- Cs2SnIBr5 [I4mm]: r²SCAN+rVV10 principal EFG component V_zz at the Cs site -0.99 ×10²¹ V/m², asymmetry parameter η of the Cs EFG tensor 0.06, absolute value of the nuclear quadrupole coupling constant of cesium 0.082 MHz, position of the highest-frequency peak in the cesium NQR spectrum 0.018 MHz, principal EFG component V_zz at the Sn site -1.40 ×10²¹ V/m², asymmetry parameter η of the Sn EFG tensor 0.00